- Hf$_{0.25}$Zr$_{0.75}$O$_2$:Ce (Pca2₁, Ce on 3.12% of cation sites), zero external stress, one special quasi-random Zr$_{24}$Hf$_7$CeO$_{64}$ cell, domain-wall-free switching with interchange of the spacer and polar layers: r2SCAN+rVV10 (remark: not checked against measurements; another path to the same state is lower) polarization switching barrier 99.7 meV per formula unit
- wurtzite GaN with Lu on 16.7% of the cation sites, (0001) film at +1% biaxial strain, one quasi-random Ga40Lu8N48 cell, uniform polarization reversal through the layered hexagonal structure: HSE06 on r2SCAN+rVV10 geometries (remark: not checked against measurements) polarization switching barrier 416.6 meV per formula unit
- wurtzite GaN containing 8.33 at.% gadolinium relative to total cations, fully relaxed, one Ga$_{44}$Gd$_4$N$_{48}$ SQS, lowest unconstrained polarization switching pathway found for 48 f.u.: HSE06 on r2SCAN+rVV10 geometries (remark: not checked against measurements) polarization switching barrier 90.2 meV per formula unit
- Pca2_1 Hf$_{0.5}$Zr$_{0.5}$O$_2$:(Gd,Ga) with 3.12% Gd and 3.12% Ga on the cation sublattice and 1.56% charge-compensating V_O on the O sublattice, fully relaxed, one Hf$_{15}$Zr$_{15}$GdGaO$_{63}$ SQS, lowest unconstrained polarization switching pathway found for 32 f.u.: r2SCAN (remark: not checked against measurements) polarization switching barrier 32.5 meV per formula unit
- polar o-Hf$_{0.5}$Zr$_{0.5}$O$_2$ with 3.12% of the cations replaced by Ca and 1.56% of the O sites left vacant as compensation, (111) thin film, -1% epitaxial strain, one Zr$_{16}$Hf$_{15}$CaO$_{63}$ SQS supercell, lowest unconstrained path found for ferroelectric switching of 32 f.u.: PBEsol (remark: not checked against measurements) polarization switching barrier 37.5 meV per formula unit
- wurtzite Al0.75Sc0.25N with Ga on 16.7% of the cation sites, (0001) film at +1% biaxial strain, one quasi-random Al28Sc12Ga8N48 cell, uniform polarization reversal through the layered hexagonal structure: HSE06 on r2SCAN+rVV10 geometries (remark: not checked against measurements) polarization switching barrier 267.1 meV per formula unit
- polar o-Hf$_{0.5}$Zr$_{0.5}$O$_2$ with 3.12% of the cations replaced by Mg and 1.56% of the O sites left vacant as compensation, (111)-oriented film at +2% epitaxial strain, biaxial, one Zr$_{16}$Hf$_{15}$MgO$_{63}$ special quasirandom structure, uniform switching in which polar layers become spacers and vice versa: HSE06 on r2SCAN+rVV10 geometries (remark: not checked against measurements; may be too low, as this method's own top may lie elsewhere; another path to the same state is lower) polarization switching barrier 30.3 meV per formula unit
- wurtzite GaN containing 8.33 at.% yttrium relative to total cations, Ga$_{44}$Y$_4$N$_{48}$ SQS (one configuration), (0001) film strained biaxially by +2%, homogeneous +P to -P or reverse switching through the layered hexagonal structure: PBEsol (remark: not checked against measurements) polarization switching barrier 393.3 meV per formula unit, energy of the polarization-reversed state with respect to the starting state, for a fixed dopant arrangement 0.3 meV per formula unit
- Zn-Zr co-doped wurtzite AlN with 16.7% Zn and 16.7% Zr on the cation sites, σ = 0, Al$_{32}$Zn$_8$Zr$_8$N$_{48}$ SQS (one configuration), homogeneous P reversal, wurtzite → h-BN-like → inverted wurtzite: r2SCAN (remark: not checked against measurements) polarization switching barrier 178.3 meV per formula unit, energy of the polarization-reversed state with respect to the starting state, for a fixed dopant arrangement -7.8 meV per formula unit, ½ΔP on switching, c-axis component 119.0 μC/cm²
- ZrO$_2$ in space group Pca2₁ (No. 29), (111)-oriented layer strained biaxially by -1%, whole-crystal polarization flip where former spacer layers turn polar and former polar layers turn into spacers: r2SCAN+rVV10 (remark: not checked against measurements) polarization switching barrier 41.2 meV per formula unit, ½ΔP on switching, c-axis component 56.0 μC/cm², projection of the spontaneous electric polarisation onto the film normal 33.1 μC/cm²
- wurtzite-type GaN with scandium on 25% of the cation sites, segregated to every second (0001) plane, no applied stress, Ga$_{36}$Sc$_{12}$N$_{48}$ supercell, polarity inversion in 48 f.u. via the lowest-energy unconstrained route found: r2SCAN (remark: not checked against measurements) polarization switching barrier 88.9 meV per formula unit
- polar o-ZrO$_2$ with 6.25% of the cations replaced by Y and 1.56% of the O sites left vacant as compensation, +1% biaxially strained (111) film, disorder represented by a single Zr$_{30}$Y$_2$O$_{63}$ SQS, concerted polarization flip via Pbcm as the oxygens pass between cations from one side of their plane to the other: r2SCAN (remark: not checked against measurements) polarization switching barrier 151.3 meV per formula unit, energy of the polarization-reversed state with respect to the starting state, for a fixed dopant arrangement 0.0 meV per formula unit, ½ΔP on switching, c-axis component 69.4 μC/cm²
- Hf$_{0.5}$Zr$_{0.5}$O$_2$:Ce (Pca2₁, Ce on 6.25% of cation sites), (111) thin film, 0% epitaxial strain, one Hf$_{15}$Zr$_{15}$Ce$_2$O$_{64}$ SQS supercell, lowest unconstrained path found for ferroelectric switching of 32 f.u.: LDA (remark: not checked against measurements) polarization switching barrier 39.3 meV per formula unit
- polar orthorhombic (Pca21) HfO2 with Se on 6.25% of the anion sites, σ = 0, Hf$_{32}$O$_{60}$Se$_4$ cell, uniform +P → tetragonal → −P switching: r2SCAN+rVV10 (remark: not checked against measurements; the tetragonal structure is no minimum here, so the path may pass by others) polarization switching barrier 135.2 meV per formula unit, energy of the polarization-reversed state with respect to the starting state, for a fixed dopant arrangement 0.0 meV per formula unit, ½ΔP on switching, c-axis component 67.1 μC/cm²
- Hf$_{0.5}$Zr$_{0.5}$O$_2$ in space group Pca2₁ (No. 29), +2% biaxially strained (001) film, disorder represented by a single Hf$_{16}$Zr$_{16}$O$_{64}$ SQS, concerted polarization flip via Pbcm as the oxygens pass between cations from one side of their plane to the other: HSE06 on r2SCAN+rVV10 geometries (remark: not checked against measurements) polarization switching barrier 193.9 meV per formula unit
- polar orthorhombic (Pca21) ZrO2 with Y on 6.25% of the cation sites and Nb on 6.25% of the cation sites, stress-free, one quasi-random Zr28Y2Nb2O64 cell, uniform polarization reversal with the polar and spacer layers swapping roles: LDA (remark: not checked against measurements) polarization switching barrier 32.6 meV per formula unit, energy of the polarization-reversed state with respect to the starting state, for a fixed dopant arrangement -1.3 meV per formula unit, ½ΔP on switching, c-axis component 56.2 μC/cm²